Calculated properties

formula; space group; system; theory; remark; result
Sr/W co-substituted Hf0.5Zr0.5O2 (monoclinic, P21/c) with cation fractions of 3.12% and 3.12%, respectively; -; stress-free, one quasi-random Hf15Zr15SrWO64 cell; DFT-LDA; not checked against measurements; energy relative to the polar Pca21 phase -35.5 meV per formula unit
monoclinic HfO2; -; Si_Hf-Ti_Hf, charge -1, spin 1/2, about C1 symmetry, nucleus: O with 1 Ti at 2.07 Å and 3 Hf at 2.17 to 2.26 Å, 2.07 Å from the atom with the most spin; HSE06 hybrid DFT; -; "principal ¹⁷O hyperfine value (smallest in size) -0.49 MHz; principal ¹⁷O hyperfine value (middle in size) 3.72 MHz; principal ¹⁷O hyperfine value (largest in size) 4.21 MHz; core-polarization part of the isotropic ¹⁷O hyperfine coupling -0.40 MHz"
α-quartz SiO2; #154; Ag_Si, net spin 2 μB at charge +1 and 1 μB at charge 0; HISS; "the same atoms are lower as another defect; such barriers missed their lab check, and real ones can be far lower"; "classical capture barrier from the configuration-coordinate curves (hole capture at charge 0) 0.00 eV; Marcus capture barrier (hole capture at charge 0) 0.00 eV"
amorphous indium gallium zinc oxide with an atomic ratio of In:Ga:Zn = 4:1:1; -; "O atom (bonded to 2 In and 2 Zn; 2.85 Å from the defect) at an O vacancy with one H 2.6 Å away (charge -1; as H on metal; the missing O was bonded to 3 In and 1 Zn; the metals nearest to the vacant site are Ga at 1.7 Å, In at 1.7 Å, In at 2.5 Å, In at 2.9 Å and Zn at 3.2 Å)"; HSE06 on r2SCAN geometries; "such values missed their lab check; a learned potential made the glass; metals trap two of the electrons, and in HSE06 such forms are almost never as stable as charge +1"; quadrupole coupling C_Q of ¹⁷O 2.00 MHz
Ru(PhEt) adsorbed on Ru(10-15) precovered with 13.3 O per nm²; -; 1.35 nm² cell, PhEt: ethylbenzene; optB88-vdW//rev-vdW-DF2; "the same calculation in rev-vdW-DF2 missed its lab check on clean surfaces; an adsorbate's ring lies on the surface, and has nearly left its metal; the search may have missed a lower arrangement of the layer; it binds differently on the clean surface"; change in adsorption energy from the clean surface (positive if weaker) 1.27 eV
clean TiN(100) slab; -; "surface N atom (bonded to 5 Ti, and to Mo of the adsorbate; level with the adsorbate-free surface's top heavy atom) beside intact adsorbed MoOCl4, coverage 0.86 per nm²"; r2SCAN ΔSCF on r2SCAN+rVV10 geometries; "its lab check passed, but had no case like this; partly dissociated, with a bond stretched by over 18%; may be in another magnetic state"; initial-state part of the N 1s shift (relative to the substrate's own line) 0.25 eV
protolytic elimination of CH4 from SiHF2CH3 + HF to form SiHF3 in the gas phase; -; -; ωB97M-V//ωB97X-D3(BJ); -; "Eckart tunneling factor at the highest transition state (100 °C) 1.9; Eckart tunneling factor at the highest transition state (200 °C) 1.5; Eckart tunneling factor at the highest transition state (300 °C) 1.3; Eckart tunneling factor at the highest transition state (400 °C) 1.2"
Cu at the Mo(110)/Si-terminated 3C-SiC(111) coincidence interface; -; substituting on the most compressed Mo site, one solute atom per 0.84 nm², matched at 6:5 surface cells, rotated by 19.5°, SiC strained by 2.3% and 0.2%; r2SCAN meta-GGA; "not checked against measurements; an idealized interface, with no sites tried inside the SiC"; segregation energy from a substitutional site in bulk Mo (negative if bound) -0.13 eV
amorphous ternary oxide containing gallium and zinc in a mole ratio of 5 to 1; -; "O atom (neighbours Ga at 1.84 Å (which has 4 O), Ga at 1.87 Å (4 O), Ga at 1.97 Å (5 O); 3.14 Å from the defect) at an O vacancy (charge +2; the missing O was bonded to 3 Ga; nearest metals Ga at 1.5 Å, Ga at 2.0 Å, Ga at 2.8 Å, Ga at 3.0 Å and Ga at 3.4 Å), 1 eV broadening, energy scale calibrated to ZnO's measured peak"; r2SCAN with a full core hole; "not checked against measurements; a learned potential made the glass"; "peak cross-section of the O K-edge absorption (1st of 3 peaks) 1.15 Mb; peak cross-section of the O K-edge absorption (2nd of 3 peaks) 0.96 Mb; peak cross-section of the O K-edge absorption (3rd of 3 peaks) 0.79 Mb"
amorphous ternary oxide containing indium and gallium in a mole ratio of 3 to 1; -; O atom (bonded to 4 In at 2.12 to 2.38 Å), defect-free, quenched sample 8; r2SCAN with semicore states; "such values missed their lab check; a learned potential made the glass"; quadrupole coupling C_Q of ¹⁷O -2.84 MHz
gas-phase reaction RuCp2 + Si(OH)(OSiH3)3 → RuCp(OH) + Si(OSiH3)3(cyclo[CHCHCHCHCH]); -; "second reactant: a molecular model of a lone silanol; surface modeled: silica"; ωB97X-D3(BJ); -; "Ru-O distance (new bond in the first product) 1.87 Å; Ru-O Mayer bond order (new bond in the first product) 0.85; Hirshfeld charge on the Ru in the first product 0.35 e; Si-C distance (new bond in the second product) 1.87 Å; Si-C Mayer bond order (new bond in the second product) 0.98; Hirshfeld charge on the Si at the reaction site in the second product 0.56 e"
protolysis of cyclopentadienyl(nitrosyl)nickel by CH3OH in the gas phase, giving Ni(CH3O)(NO) and cyclopentadiene; -; -; ωB97X-D3(BJ); -; "H-O distance (reacting bond in the second reactant) 0.96 Å; H-O Mayer bond order (reacting bond in the second reactant) 0.98"
first transition state in the aqueous cleavage of the Si-Si bond of SiF3-SiH2OH (a cluster model of silicon) by OH⁻; -; "3 further explicit waters, etchant at 1 mol/L, associative path; at this point: Si-O forms and H transfer"; ωB97M-V/SMD//B3LYP-D4; -; "Si-Si Wiberg bond order (bond to the leaving group) 0.86; intrinsic atomic orbital charge on the central Si 1.57 e; intrinsic atomic orbital charge on the leaving Si 0.77 e; Si-O Wiberg bond order (forming bond) 0.38"
adsorbate-free Mo (110) facet; -; "C atom (bonded to 3 H and C; one of 3 alike) of intact adsorbed (3-aminopropyl)triethoxysilane, coverage 0.65 per nm²"; r2SCAN ΔSCF on r2SCAN+rVV10 geometries; not checked against measurements; initial-state part of the C 1s shift (relative to C bonded to 3 H and C in gaseous APTES, after adding the adsorbate-free surface's work function) 1.95 eV
HfO2 (monoclinic, (001) orientation) on SiO2 (amorphous); -; "O atom (bonded to 2 Hf at 1.92 to 2.39 Å and 1 Y at 2.23 Å; bonded to the added Y; 0.8 Å into the monoclinic HfO2 from the interface) at Y on Hf's site (charge -1; 0.9 Å into the monoclinic HfO2 from the interface) in a stack"; HSE06 ΔSCF; "atoms' shifts narrowly missed their lab check; one small model of the interface"; core-level O 1s binding-energy shift (relative to the same atom without the defect) -0.47 eV
the gas-phase protolysis SiHCl2N(CH3)2 + HCl → SiCl3N(CH3)2 + H2; -; -; PW6B95-D3(BJ)//ωB97X-D3(BJ); the same calculation in ωB97M-V missed its lab check on activation energies; activation enthalpy at 298 K (from separated reactants, singlet path) 141.2 kJ/mol
Zn2SnO4 (P4122) with In on 6.25% of the Zn sites (1.5×10²¹ cm⁻³); -; periodic array of neutral dopants, site beside 6 O, at the undoped r2SCAN lattice, site symmetry 2; r2SCAN meta-GGA; "the same calculation in HSE06 missed its lab check; another form is close in energy, and other methods may prefer it"; change from spin-orbit coupling in the optical effective mass (undoped host with as many electrons in rigid bands) 0.0 %
amorphous ternary oxide containing gallium and zinc in a mole ratio of 1 to 1; -; "O atom (neighbours Ga at 1.75 Å (which has 3 O), Zn at 1.89 Å (4 O), Zn at 1.91 Å (4 O); 3.47 Å from the defect) at an O vacancy (charge +2; the missing O was bonded to 2 Ga and 1 Zn; nearest metals Zn at 2.0 Å, Ga at 2.2 Å, Ga at 2.9 Å, Zn at 3.3 Å and Ga at 3.5 Å)"; r2SCAN ΔSCF; "not checked against measurements; a learned potential made the glass; without the cell's charged background, about 0.2 eV higher per unit of positive charge"; core-level O 1s binding-energy shift (relative to its element's mean in the defect-free film) 0.90 eV
amorphous In-Ga-Zn oxide (In:Ga:Zn = 1:2:1); -; nearest metal to an H on metal at interstitial H (charge -1); LAK on r2SCAN geometries; "such values missed their lab check, which had only other elements; a learned potential made the glass; some sites include a lasting rearrangement of the glass; most sites probably have a lower form"; "size of the quadrupole coupling C_Q of ¹¹⁵In (mean over 4 sites where that is In) 381 MHz; size of the quadrupole coupling C_Q of ¹¹⁵In (lowest of 4 sites where that is In) 318 MHz; size of the quadrupole coupling C_Q of ¹¹⁵In (highest of 4 sites where that is In) 474 MHz; scatter (1σ) of the size of the quadrupole coupling C_Q of ¹¹⁵In (over 4 sites where that is In) 75 MHz"
amorphous indium gallium zinc oxide with an atomic ratio of In:Ga:Zn = 2:3:1; -; O atom (neighbours In at 2.10 Å (which has 5 O), In at 2.13 Å (5 O), In at 2.22 Å (6 O), In at 2.31 Å (6 O)), defect-free, quenched sample 2, 1 eV broadening, energy scale calibrated to ZnO's measured peak; LAK with a full core hole on r2SCAN geometries; "such values missed their lab check; a learned potential made the glass"; "onset of the O K-edge absorption (where the cross-section reaches 0.25 Mb) 531.90 eV; centroid of the O K-edge absorption (over 528 to 548 eV) 538.18 eV; peak energy of the O K-edge absorption (1st of 3 peaks) 533.1 eV; peak energy of the O K-edge absorption (2nd of 3 peaks) 537.6 eV; peak energy of the O K-edge absorption (3rd of 3 peaks) 544.9 eV"
product complex of the gas-phase protolysis Ni(EtCp)2 + CH3OH → Ni(CH3O)(EtCp) + EtCpH; -; "triplet; EtCpH: 1-ethylcyclopentadiene"; PBE0-D3(BJ)//ωB97X-D3(BJ); not checked against measurements; enthalpy at 298 K relative to the separated reactants 51.2 kJ/mol
amorphous InGaZnO4 (cooled at 3 K/ps); -; O atom (bonded to 2 Ga and 1 Zn at 1.84 to 1.93 Å), defect-free, quenched sample 6; LAK on r2SCAN geometries; "such values missed their lab check; a learned potential made the glass"; quadrupole coupling C_Q of ¹⁷O 4.76 MHz
interfacial diffusion of N at the Rh(111)/α-quartz SiO2(0001) coincidence interface with O termination; -; matched at 13:4 surface cells, rotated by 13.9°, SiO2 strained by -1.5% and -1.5%; RPBE; "the same calculation in r2SCAN missed its lab check; an idealized interface; some host atoms leave their sites in the lowest form"; segregation energy from its most stable site in bulk Rh (negative if bound) -0.86 eV
ScPtGa; Pnma; -; LAK; not checked against measurements; "ballistic conductance per area (across the (111) plane) 0.570 ×10¹⁵ S/m²; ballistic conductance per area (mean over all planes) 0.546 ×10¹⁵ S/m²"
α-Al2O3; -; Co_Al, charge -2, spin 1, about C3 symmetry, nucleus: O with 4 Al at 1.81 to 2.08 Å, 4.23 Å from the atom with the most spin, mean of 3 alike; PBEsol on HSE06 geometries; -; "isotropic ¹⁷O hyperfine coupling a -1.38 MHz; axial ¹⁷O hyperfine coupling b (A∥ = a + 2b) -0.21 MHz; net spin on the atom (in its Voronoi cell) 0.002 electrons"
diamond-cubic Ge; Fd-3m; As on Ge's site next to Bi on Ge's site, in its lowest form at each charge; HSE06 hybrid DFT; the pair may not be bound; "transition level above the valence band top at a hydrostatic volume change of -1.5% (+2/0) 0.278 eV; transition level above the valence band top at a hydrostatic volume change of +1.5% (+2/0) 0.306 eV; transition level above the valence band top at -2% biaxial strain in the (001) plane in the most favourable orientation (+2/0) 0.159 eV; transition level above the valence band top at +2% biaxial strain in the (001) plane in the most favourable orientation (+2/0) 0.131 eV; transition level above the valence band top at -1% strain under uniaxial stress along [110] in the most favourable orientation (+2/0) 0.211 eV; transition level above the valence band top at +1% strain under uniaxial stress along [110] in the most favourable orientation (+2/0) 0.248 eV"
amorphous ternary oxide containing gallium and zinc in a mole ratio of 1 to 5; -; "O atom (bonded to 4 Zn; 3.42 Å from the defect) at an O vacancy holding one H (charge -1; as H on metal; the missing O was bonded to 1 Ga and 3 Zn; nearest metals Ga at 1.7 Å, Zn at 1.8 Å, Zn at 2.3 Å, Zn at 2.6 Å and Zn at 3.1 Å)"; r2SCAN meta-GGA; "such values missed their lab check; a learned potential made the glass; it may ionize in a larger cell; metals trap two of the electrons, and in HSE06 such forms are almost never as stable as charge +1"; "quadrupole coupling C_Q of ¹⁷O -1.62 MHz; field-gradient asymmetry η 0.88"
Ni2Si; #62; sulfur hopping between interstitial positions, in the fastest direction, along [010]; RPBE + harmonic transition-state theory on rescaled r2SCAN geometries and vibrations; "not checked against measurements; the small cell strains the interstitial, raising its energy; the small cell strains the saddle, raising its energy; an unconverged hop may be higher; most of the impurity would be trapped at vacancies, so a measured diffusivity would be lower"; "log10 of the diffusivity in m²/s (100 °C) -8.6; log10 of the diffusivity in m²/s (400 °C) -7.8; log10 of the diffusivity in m²/s (800 °C) -7.5; activation energy of diffusion (Arrhenius slope at 400 °C) 0.12 eV; log10 of the diffusion prefactor D0 in m²/s (400 °C) -6.9"
Pd2Si; #189; Fe_Si, the lowest of the inequivalent sites; r2SCAN meta-GGA; not checked against measurements; solution energy (against bulk Fe and bulk Si) 1.90 eV
reaction Al(EtCp)(CH3)2* → Al(CH3)2* + (EtCp)* on Al-terminated NiAl(100); -; -; RPBE//rev-vdW-DF2; "an adsorbate's ring lies on the surface, and has nearly left its metal; no saddle, as the path falls straight to the products; the top lies below the separated reactants or products"; energy of the proposed path's top above the adsorbed reactant -0.03 eV
second transition state in the aqueous cleavage of the Si-O bond of Si(CH2OH)(OH)2-OSiH3 (a cluster model of a low-k film or a silane's monolayer) by water (helped by H3PO4); -; "3 further explicit waters, etchant at 1 mol/L, associative path; at this point: Si-O breaks and H transfer"; B3LYP-D4/C-PCM; -; "Si-O distance (bond to the leaving group) 1.885 Å; magnitude of the imaginary frequency 486 cm-1"
interstitial Re in amorphous Ru80P20; -; relaxed from the largest voids, mean over sites; RPBE on r2SCAN geometries; "not checked against measurements; a learned potential made the glass"; "solution energy (against bulk Re) 0.80 eV; solution energy at the easiest hop's saddle (against bulk Re) 1.95 eV"